Computed values

According to LAK ΔSCF on r2SCAN geometries, an O atom (neighbours Ga at 1.91 Å (which has 4 O), In at 2.21 Å (4 O), In at 2.33 Å (6 O), In at 2.42 Å (6 O); 1.95 Å from the defect) at an O vacancy (charge +2; the missing O was bonded to 3 In and 1 Zn; nearest metals In at 2.2 Å, Zn at 2.3 Å, In at 2.4 Å, In at 2.6 Å and Ga at 3.1 Å) in amorphous InGaZnO4 (remark: not checked against measurements; a learned potential made the glass; without the cell's charged background, about 0.2 eV higher per unit of positive charge) has a core-level O 1s binding-energy shift (relative to its element's mean in the defect-free film) of 0.77 eV.